With r²SCAN+rVV10, we obtain for butanethiol adsorbed on β-Si3N4(0001) with 6.0 OH and 6.0 NH per nm² (1.50 nm² cell) (remark: the slab has a lower form) a shortest distance from the molecule's S to the surface's H of 2.36 Å and a sum of the Bader net atomic charges over the adsorbed molecule of 0.05 e.
Calculations on methanethiol adsorbed on a-SiO2 (4.1 OH/nm²) (1.45 nm² cell) with r²SCAN+rVV10 (remark: one patch of a glass that a learned potential made; the slab has a lower form) yield a shortest distance from the molecule's S to the surface's H of 2.36 Å and a sum of the Bader net atomic charges over the adsorbed molecule of 0.07 e.